Computed values

Within r2SCAN with spin–orbit coupling, Ba1 In4 Ir1 [Pmma, orthorhombic] (remark: The undoped crystal's own electrons and holes change the coefficient by 10 μV/K or more up to 10²⁰ per cm³ at 300 K, up to 10²¹ at 600 K and up to 10²¹ at 900 K, and the second set's often at heavier doping and lower temperature too. Those values hang on the overlap, and on giving electrons and holes the same relaxation time. HSE06 gives these bands no gap) is found to have a undoped Seebeck coefficient (c, 300 K) of 5 μV/K.

Within HSE06 with spin–orbit coupling, Al1 Se1 Si1 [R-3m, rhombohedral] is found to have a undoped Seebeck coefficient (900 K) of 29 μV/K.

Se5 Te1 [C2, monoclinic] was studied in HSE06 with spin–orbit coupling, where its undoped Seebeck coefficient (600 K) equals -133 μV/K and its undoped Seebeck coefficient (900 K) equals 32 μV/K.

Within HSE06 with spin–orbit coupling, ZrP2 [Pnma] is found to have a undoped Seebeck coefficient (c, 300 K) of -9 μV/K, a undoped Seebeck coefficient (c, 600 K) of -15 μV/K and a undoped Seebeck coefficient (c, 900 K) of -18 μV/K.

Cu1 Na1 S3 Zr1 [Cmcm, orthorhombic] was studied in r2SCAN with spin–orbit coupling (remark: The undoped crystal's own electrons and holes change the coefficient by 10 μV/K or more up to 10¹⁸ per cm³ at 600 K and up to 10¹⁹ at 900 K, and the second set's often at heavier doping and lower temperature too. Those values hang on the gap, and on giving electrons and holes the same relaxation time. r2SCAN usually makes a gap too narrow. HSE06 gives these bands a gap of 1.40 eV), where its undoped Seebeck coefficient (900 K) equals 3 μV/K.

Within r2SCAN with spin–orbit coupling, C14H12CdN8S2 [P-1] (remark: The holes are so heavy that they may hop rather than move in bands, which the calculation assumes) is found to have a undoped Seebeck coefficient (best conducting, 900 K) of -930 μV/K, a undoped Seebeck coefficient (second, 900 K) of -1049 μV/K and a undoped Seebeck coefficient (third, 900 K) of 93 μV/K.

Within r2SCAN with spin–orbit coupling, O2 Sn1 Zn1 [C2/m, monoclinic] is found to have a undoped Seebeck coefficient (900 K) of -751 μV/K.

As1 Ba4 Bi1 O1 [I4mm, tetragonal] was studied in HSE06 with spin–orbit coupling, where its undoped Seebeck coefficient (a, 300 K) equals 16 μV/K, its undoped Seebeck coefficient (a, 600 K) equals -5 μV/K and its undoped Seebeck coefficient (c, 300 K) equals -383 μV/K.

BaLaAuS3 [Cmcm] was studied in r2SCAN with spin–orbit coupling, where its undoped Seebeck coefficient (900 K) equals -490 μV/K.

Within HSE06 with spin–orbit coupling, S1 Sb2 Sn2 Te4 [P-3m1, trigonal] is found to have a undoped Seebeck coefficient (300 K) of -3 μV/K, a undoped Seebeck coefficient (600 K) of 19 μV/K and a undoped Seebeck coefficient (900 K) of 25 μV/K.

Cr1 La6 O12 [R-3, rhombohedral] was studied in HSE06 with spin–orbit coupling (remark: The holes are so heavy that they may hop rather than move in bands, which the calculation assumes), where its undoped Seebeck coefficient (a, 900 K) equals 914 μV/K and its undoped Seebeck coefficient (c, 900 K) equals 720 μV/K.

Mo1 O8 V2 [C2/m, monoclinic] was studied in HSE06 with spin–orbit coupling, where its undoped Seebeck coefficient (best conducting, 600 K) equals -489 μV/K, its undoped Seebeck coefficient (best conducting, 900 K) equals -313 μV/K, its undoped Seebeck coefficient (second, 600 K) equals -663 μV/K, its undoped Seebeck coefficient (second, 900 K) equals -442 μV/K, its undoped Seebeck coefficient (third, 600 K) equals 1049 μV/K and its undoped Seebeck coefficient (third, 900 K) equals 838 μV/K.

beta′-Mg$_9$Si$_5$ was studied in HSE06 with spin–orbit coupling, where its undoped Seebeck coefficient (900 K) equals -39 μV/K.

Within r2SCAN with spin–orbit coupling, Ba2 Bi1 In1 S5 [Cmc2$_1$, orthorhombic] is found to have a undoped Seebeck coefficient (b, 900 K) of -32 μV/K.

Within r2SCAN with spin–orbit coupling, Ba1 Mg2 Sn2 [P4/nmm, tetragonal] (remark: The undoped crystal's own electrons and holes change the coefficient by 10 μV/K or more up to 10²¹ per cm³ at 300 K, up to 10²¹ at 600 K and up to 10²¹ at 900 K, and the second set's often at heavier doping and lower temperature too. Those values, of which some even have their sign reversed, hang on the overlap, and on giving electrons and holes the same relaxation time. r2SCAN can close a real gap. HSE06 gives these bands no gap) is found to have a undoped Seebeck coefficient (600 K) of 3 μV/K.

Ag3 Al2 In1 Se6 [I-4, tetragonal] was studied in r2SCAN with spin–orbit coupling (remark: The undoped crystal's own electrons and holes change the coefficient by 10 μV/K or more up to 10¹⁸ per cm³ at 900 K, and the second set's often at heavier doping and lower temperature too. Those values hang on the gap, and on giving electrons and holes the same relaxation time. r2SCAN usually makes a gap too narrow. HSE06 gives these bands a gap of 1.75 eV), where its undoped Seebeck coefficient (600 K) equals -863 μV/K.